| Formula | Space group | Case | Functional | Theoretical min. direct gap [eV] |
|---|---|---|---|---|
| lithium rubidium sulphate | No. 216 | in the CsLiSO₄ lattice | r2SCAN+rVV10 | 5.389 |
| Al₂GaInP₄ | No. 38 | - | r2SCAN | 1.741 |